Cd1 Sn1 Te4 Zn2 in I-4, tetragonal was studied in DFT (PBEsol), where its average volume per atom equals 33.1 A^3/atom.
Pb$_{Ga}$ (site 3 of 7) in As4 Ga7 P2 Sb1 in R3m, rhombohedral (1-in-21 replacement) was studied in DFT (r2SCAN), where its unit-cell edge length a equals 4.028 angstrom, its cell parameter along the c axis equals 69.68 angstrom, its mean dopant-site bond length (CN = 4) equals 2.788 angstrom and its relative change in mean atomic volume equals 2.126 %.
Within PBEsol+DMFT, Ca1 O3 Pd1 in P6$_3$22, hexagonal is found to have a largest persistent d-electron local moment in the paramagnet of 0.000 μ_B and a max. instantaneous d moment of 1.103 μ_B.
Within hybrid DFT (HSE06), the Ga1 Ti1(001) surface in I4$_1$/amd, tetragonal (slab thickness = 4.8 Å) (remark: doubtful: it includes the strain energy of another functional's geometry) is found to have an E$_{surf}$ of 1.55 J m⁻².
Within DFT (r2SCAN), Ag1 Ga1 O4 Zn2 in Fmm2, orthorhombic is found to have an average volume per atom of 12.7 A^3/atom.
Within DFT (PBEsol), the Ni1 Si1 Zr1(001) surface in I4/mmm, tetragonal (slab thickness = 12.9 Å) is found to have an electronic density of states near the Fermi level (within about 0.2 eV) of 0.658 states/eV per atom.
Within rVV10, a neutral Sb interstitial in Ti2SbTe2 in R-3m (35-atom cell) is found to have an electronic density of states near the Fermi level (within about 0.4 eV) of 0.838 states/eV per atom.
Mn1 Re1 Si2 Sr2 in P-4m2, tetragonal was studied in r²SCAN+rVV10, where its electronic density of states near the Fermi level (within about 0.4 eV) equals 0.608 states/eV per atom, its spin polarization near the Fermi level equals -2.15 % and its highest spin magnetic moment among all atomic sites equals 3.293 μ_B.